DFT results

- Zr2Mo2C3 (R3m): DFT (PBEsol) heat of formation -0.4 eV per atom
- Sn3Ge3Si (#8), neutral Ge antisite on the Si site (site 1 of 2), 42-atom supercell, referenced to the pure elements: HSE06 hybrid DFT (remark: doubtful: it includes the strain energy of another functional's geometry) formation enthalpy -0.2 eV
- CaVB4 (11-20) surface (#191), 9.1 Å thick: HSE06 hybrid DFT E_vac − EF 3.3 eV
- tetragonal Zn2TiO4, Ag atom occupying a Zn lattice site (6-fold site), 1-in-8 replacement: BEEF-vdW (remark: doubtful) calculated widest DOS gap near the Fermi level EF 1.137 eV [experiment: undoped Zn2TiO4 (cubic inverse spinel, Fd-3m): optical gap = 3.56 eV (direct Tauc plot, phase assigned within multiphase powder, diffuse reflectance Tauc plot)]
- TiV2Ir (#40): MS0 (remark: doubtful: it includes the strain energy of another functional's geometry) heat of formation -0.6 eV per atom
- GeGa4Se7 (#7), neutral Ge monovacancy, 48 atoms per supercell: HSE06 hybrid DFT calculated widest DOS gap near the Fermi level EF 1.536 eV, calculated E_LUMO − E_HOMO 0.611 eV, net μ_spin per cell 2 Bohr magnetons, maximum spin magnetic moment on a single atom 0.356 Bohr magnetons
- Hf4SnGe (1 0 1) surface (#124), 4.2 Å thick: DFT-LDA density of states within about 0.2 eV of the Fermi energy 1.267 states/eV per atom
- Y3Ru2Ni (#123): HISS density of states within about 0.4 eV of the Fermi energy 0.354 states/eV per atom
- CoPtNi2 (1 1 0) surface (#99), 3.7 Å thick: r2SCAN meta-GGA total magnetic moment per atom 1.0 μB/atom
- Ru2Rh3Pt4 (0 0 1) surface (#12), 11.6 Å thick: HISS (remark: doubtful: it includes the strain energy of another functional's geometry) E_surf 2.2 J/m2
- Ca4N2BrI (11-20) surface (#166), 9.3 Å thick: HISS+SOC calculated Eg 2.2 eV
- Rb3KS2 (#115), P atom occupying a S lattice site, 1-in-8 replacement: PBEsol+D3(BJ) (remark: doubtful: differences from other cells or methods may come from unequal k-meshes, smearings or other settings) maximum spin magnetic moment on a single atom 0.317 Bohr magnetons
- Mn4Ni5PdCu2 (I4mm): MACE-MPA-0 (machine-learned potential) heat of formation 0.0 eV per atom
- KAsF6 (#12): HSE06 hybrid DFT calculated Eg 8.3 eV
- Mg2Cd4S3Se3 (P2/m), Cl substituting for Se (next to 2 Cd and 4 Mg), 1 in 6: PBEsol+D3(BJ) (remark: doubtful: it includes the strain energy of another functional's geometry) ΔE_sub -0.6 eV
- high-temperature hexagonal BaAl2O4, As atom occupying an O lattice site (5-fold site), 12.5% As-doped: r2SCAN meta-GGA net μ_spin per cell 1 Bohr magnetons, maximum spin magnetic moment on a single atom 0.456 Bohr magnetons
- V2NAs (P63/mmc), (11-20) surface, 4.6 Å film: HSE06 hybrid DFT (remark: doubtful: it includes the strain energy of another functional's geometry) E_surf 1.4 J/m2
- Ta2AgPd3Cu2 (#139): r2SCAN meta-GGA heat of formation -0.1 eV per atom
- Ir3RhIn4 (1 0 0) surface (#139), 11.4 Å thick: mTASK (remark: doubtful) E_vac − EF 4.4 eV
- UPt (#166): PBEsol+SOC total magnetic moment per atom 0.0 μB/atom [experiment: UPt (phase not stated): saturation moment per atom = 0.25 μB]
- Co2TeO3Cl2 (#11): HISS maximum spin magnetic moment on a single atom 2.686 Bohr magnetons
- Cs2Hg3I8 (#8), neutral I monovacancy (site 2 of 5), 26-atom supercell, referenced to the pure elements: DFT-LDA (remark: doubtful: it includes the strain energy of another functional's geometry) formation enthalpy 2.2 eV
- Hf2Ga2Al (Fdd2), (100) surface, 11.6 Å film: HSE03 calculated Eg 0.0 eV
- RuAgO4 (#15), Co atom occupying a Ru lattice site, 1-in-4 replacement: r²SCAN+rVV10 ΔE_sub 2.0 eV
- MnPdP (#129), neutral Mn monovacancy, 24 atoms per supercell: DFT (PBEsol) density of states within about 0.4 eV of the Fermi energy 0.592 states/eV per atom, DOS spin polarization near EF -27.80 %, net μ_spin per cell 11.35 Bohr magnetons, maximum spin magnetic moment on a single atom 1.679 Bohr magnetons
- AuCuSn3 (1 1 0) surface (#2), 7.6 Å thick: HSE06 hybrid DFT E_vac − EF 4.2 eV
- MgLaGa2Al (1 0 0) surface (#119), 8.6 Å thick: v2-sregTM density of states within about 0.2 eV of the Fermi energy 0.558 states/eV per atom
- TiFeP (10-10) surface (#189), 10.2 Å thick: r2SCAN meta-GGA (remark: doubtful) calculated Eg 0.0 eV
- Nb4Sn3 (I4/mmm), (101) surface, 3.5 Å film: HSE06 hybrid DFT (remark: doubtful: it includes the strain energy of another functional's geometry) E_surf 1.8 J/m2
- B1 ZrN, Rh atom occupying a Zr lattice site, 1-in-16 replacement: HSE06 hybrid DFT density of states within about 0.4 eV of the Fermi energy 0.244 states/eV per atom
- ScBiS3 (1 0 0) surface (#11), 12.2 Å thick: HISS+SOC electron affinity 6.3 eV
- Ti2Mo4Si5 (#15): r2SCAN meta-GGA lattice parameter along the a axis 9.219 Å, cell length b 16.34 Å, lattice constant c 5.037 Å